Simulation summary

formula & symmetry & system & method & remark & defect formation energy [eV] \\
\hline
SnGe$_{3}$ & P$\bar{4}$m2 & neutral lithium interstitial (Li$_\text{i}$), in the tin-rich limit, using a cell of 32 atoms & DFT-LDA & - & -0.25 \\
CdPbBr$_{4}$ & P2/m & neutral vacancy on the lead sublattice (V$_\text{Pb}$), 24-atom cell, chemical potentials of the pure elements & rev-vdW-DF2 & - & 4.08 \\
Al$_{5}$GaSb$_{6}$ & P3m1 & neutral aluminum interstitial (Al$_\text{i}$), 48-atom cell, chemical potentials of the pure elements & rev-vdW-DF2 & doubtful: it includes the strain energy of another functional's geometry & 1.67 \\
γ-Si3N4 & Fd-3m & neutral Si vacancy (4-fold site), 28-atom cell, N-rich & SevenNet-0 (machine-learned potential) & - & 7.01 \\
ZrSiO$_{4}$ & F$\bar{4}$3m & neutral vacancy on the silicon sublattice (V$_\text{Si}$), 24-atom cell, chemical potentials of the pure elements & WC & doubtful: it includes the strain energy of another functional's geometry & 15.24 \\
trigonal Se & P3221 & neutral Se interstitial, 27-atom cell, from the pure elements & PBEsol+D3 & doubtful & 2.66 \\
Bi$_{2}$O$_{2}$Se & I4/mmm & neutral vacancy on the bismuth sublattice (V$_\text{Bi}$), 25-atom cell, chemical potentials of the pure elements & AM05 & doubtful: it includes the strain energy of another functional's geometry & 5.14 \\
GaAl2As2P & P3m1 & neutral As-on-Al antisite (next to 3 As and 1 P), 24-atom cell, from the pure elements & r2SCAN+D4 & - & 2.82 \\
MoW$_{2}$GeSi$_{5}$ & I4mm & neutral vacancy on the silicon sublattice (V$_\text{Si}$) (site 2 of 5), 36-atom cell, chemical potentials of the pure elements & PET-OMat-S (machine-learned potential) & - & 1.56 \\
GaTlSSe & P3m1 & neutral vacancy on the sulfur sublattice (V$_\text{S}$) (next to 3 Tl), 32-atom cell, chemical potentials of the pure elements & PBE+D3 & doubtful: it includes the strain energy of another functional's geometry & 1.25 \\
MoWCSi & P3m1 & neutral carbon interstitial (C$_\text{i}$), 36-atom cell, chemical potentials of the pure elements & DFT (PBEsol) & - & 1.54 \\
MgZn3O4 & Pmm2 & neutral Zn vacancy (site 2 of 2), 32-atom cell, from the pure elements & r2SCAN meta-GGA & - & 6.28 \\
MoW$_{3}$SSe$_{7}$ & P3m1 & neutral vacancy on the selenium sublattice (V$_\text{Se}$) (site 2 of 7), 36-atom cell, chemical potentials of the pure elements & PBE+D3(BJ) & - & 3.08 \\
AlGaNAs & P3m1 & neutral aluminum on the gallium site (Al$_\text{Ga}$), 36-atom cell, chemical potentials of the pure elements & DFT (PBEsol) & - & -0.64 \\
TiZrH$_{2}$ & Pmmm & neutral vacancy on the titanium sublattice (V$_\text{Ti}$), 32-atom cell, chemical potentials of the pure elements & DFT (PBE) & doubtful: it includes the strain energy of another functional's geometry & 2.43 \\
Ba2SrWO6 & R-3 & neutral Ba vacancy, 30-atom cell, from the pure elements & r2SCAN meta-GGA & - & 9.09 \\
Ga$_{3}$InSe$_{2}$S$_{2}$ & P3m1 & neutral vacancy on the sulfur sublattice (V$_\text{S}$) (next to 3 In), 32-atom cell, chemical potentials of the pure elements & PBE+D3(BJ) & doubtful & 2.16 \\
fluorite-type CoSi2 & Fm-3m & neutral Co interstitial, 24-atom cell, Si-rich & WC & doubtful: it includes the strain energy of another functional's geometry & 1.17 \\
Sn$_{2}$SO$_{3}$ & R$\bar{3}$m & neutral sulfur on the tin site (S$_\text{Sn}$) (6-fold site), 24-atom cell, chemical potentials of the pure elements & r2SCAN meta-GGA & - & 4.32 \\
TaHfSi$_{2}$ & R$\bar{3}$m & neutral vacancy on the tantalum sublattice (V$_\text{Ta}$), 28-atom cell, chemical potentials of the pure elements & DFT (PBEsol) & - & 1.98 \\
dhcp Al & P6$_{3}$/mmc & neutral aluminum interstitial (Al$_\text{i}$), 48-atom cell, chemical potentials of the pure elements & DFT-LDA & doubtful: it includes the strain energy of another functional's geometry & 2.44 \\
TaTiSi$_{4}$ & P2$_{1}$/m & neutral vacancy on the silicon sublattice (V$_\text{Si}$) (site 4 of 4), 24-atom cell, chemical potentials of the pure elements & DFT (PBEsol) & doubtful: it includes the strain energy of another functional's geometry & 0.73 \\
Ge$_{5}$SiN$_{8}$ & I$\bar{4}$ & neutral silicon interstitial (Si$_\text{i}$), 28-atom cell, chemical potentials of the pure elements & TPSS & doubtful: it includes the strain energy of another functional's geometry & 5.48 \\
NbMoS$_{4}$ & P$\bar{6}$m2 & neutral molybdenum interstitial (Mo$_\text{i}$), 24-atom cell, chemical potentials of the pure elements & optB88-vdW & doubtful: it includes the strain energy of another functional's geometry & 0.07 \\
Al$_{2}$Y & Fd$\bar{3}$m & neutral vacancy on the yttrium sublattice (V$_\text{Y}$), in the aluminum-rich limit, using a cell of 24 atoms & r2SCAN meta-GGA & - & 0.43 \\
SnZnCu$_{2}$S$_{4}$ & I$\bar{4}$2m & neutral vacancy on the copper sublattice (V$_\text{Cu}$), 32-atom cell, chemical potentials of the pure elements & PW91 & doubtful: it includes the strain energy of another functional's geometry & 0.59 \\
GeSiO$_{4}$ & P2$_{1}$ & neutral oxygen interstitial (O$_\text{i}$), 24-atom cell, chemical potentials of the pure elements & PBE+D3 & doubtful: it includes the strain energy of another functional's geometry & 1.74 \\
W$_{4}$SeTe$_{7}$ & Pm & neutral hydrogen interstitial (H$_\text{i}$), 24-atom cell, chemical potentials of the pure elements & PET-MAD-S 1.6 (machine-learned potential) & doubtful: it includes the strain energy of another functional's geometry & 0.38 \\
In$_{3}$PAs$_{2}$ & I$\bar{4}$m2 & neutral arsenic interstitial (As$_\text{i}$), (001) biaxial strain ε = -1.5%, 30-atom cell, relative to the pure elements & revPBE & doubtful: it includes the strain energy of another functional's geometry & 3.57 \\
MoV$_{4}$Ta & F$\bar{4}$3m & neutral vanadium on the tantalum site, 24-atom cell, chemical potentials of the pure elements & SevenNet-0 (machine-learned potential) & - & 0.97 \\
hexagonal Ta$_{5}$Si$_{3}$ & - & neutral silicon on the tantalum site (Si$_\text{Ta}$) (8-fold site), in the tantalum-rich limit, using a cell of 32 atoms & PET-OMat-S (machine-learned potential) & - & 2.86 \\
NbTiSiGe & Cm & neutral hydrogen interstitial (H$_\text{i}$), 32-atom cell, chemical potentials of the pure elements & DFT (PBE) & - & 0.77 \\